| crystal | system | method | remark | result |
|---|---|---|---|---|
| H-adsorbed a-InGaZnO4 (surface density 15.5 H nm⁻², no preadsorbed species) | in-plane supercell area: 1.16 nm2 | r2SCAN+rVV10 | a rebuilt layer, which a real surface needn't reach; electrons probably enter the slab's conduction band, so it's sensitive to the cell and method; one patch of a glass that a learned potential made | VBM of the upper half of the slab vs. vacuum -4.48 eV; lowest empty level of the top half of the slab, measured from vacuum -4.08 eV |
| CCHCHCHC(C)CHC adsorbed on Ru(0001) already carrying 2.0 CN adsorbates per square nanometre | periodic surface cell of 1.02 square nanometres | r2SCAN+rVV10//rev-vdW-DF2 | the same calculation in rev-vdW-DF2 missed its lab check on clean surfaces | ΔE_form (ref. CH4(g) and H2(g)) 8.47 eV; change in E_ads with respect to the pristine surface (positive = less strongly bound) 0.15 eV |
| trisilylamine adsorbed on fluorinated monoclinic HfO2(001), with 7.6 bridging F per nm² | intact molecule, surface coverage 0.95 nm^-2 | RPBE-D3//r2SCAN+rVV10 | not checked against measurements; one of several forms of this termination; the surface is metastable, as it has a lower form; at best metastable, as a reacted form is lower in r2SCAN+rVV10 | adsorbate binding energy E_b (more negative = stronger binding) -0.77 eV |
| amorphous SiO2 with 4.1 OH/nm² | reaction [C2H3O2]* + WF6 → F* + [C2H3O2]WF5 at a full inhibitor layer of acetic acid (bound by AcOH + OH* → C2H3O2* + H2O; 3.4 per nm²), 1.45 nm² periodic slab model | optB88-vdW//r2SCAN+rVV10 | not checked against measurements; one patch of a glass that a learned potential made; the slab has a lower form | adsorbed-product state energy with respect to the isolated reactants -1.05 eV; reaction energy including product desorption, relative to the separated reactants 0.18 eV |
| C2H5* → CH3* + CH2* on Mo(110) | - | harmonic transition-state theory on RPBE//rev-vdW-DF2 | - | log10(k_f/s⁻¹) at 200 °C 1.4; log10(k_f/s⁻¹) at 300 °C 3.7; log10(k_f/s⁻¹) at 400 °C 5.3; log₁₀(k_−1/s⁻¹), reverse step, per site with θ = 1 for each reacting adsorbate, T = 300 °C -1.0 |
| gas-phase proton-transfer reaction Ni(CH2CHCH2)2 + HCl → Ni(CH2CHCH2)Cl + CH3CHCH2 | - | CCSD(T)//ωB97X-D3(BJ) | the same calculation in ωB97M-V missed its lab check on activation energies; a large T1 diagnostic; its basis overbinds saddles with such heavy atoms, so the barrier is probably too low | activation enthalpy at 298 K relative to the separated reactants on the singlet surface 33.4 kJ/mol |
| bare anatase TiO2(101) | ordered monolayer of the phosphonic acid C12H27O3P (R-PO(OH)2 → RPO3H* + H*, R = dodecyl, H* on a surface anion), 3.45 molecules per nm², 2 per cell | rev-vdW-DF2 | this kind of calculation missed its lab check; such changes were mostly too negative | WF shift vs. uncoated substrate (flat-band vacuum-level step) -1.34 eV |
| the gas-phase reaction WO2Br2 → WOBr2 + O | - | a collision-limit estimate on PBE0-D3(BJ) | not checked against measurements; a ground state's spin is unsure | log10(k∞,max/s⁻¹) at 200 °C -54.2; log10(k∞,max/s⁻¹) at 300 °C -41.6; log10(k∞,max/s⁻¹) at 400 °C -32.8 |
| Si(100)-(2×1), with one H on each dimer atom | methylsilane adsorbed, 1.18 nm² cell, gas at 10 Pa | transition-state theory on optB88-vdW//r2SCAN+rVV10 | not checked against measurements | log10(equilibrium coverage) of the molecularly adsorbed species at 250 °C, as a fraction of sites and with reactions neglected -8.4 |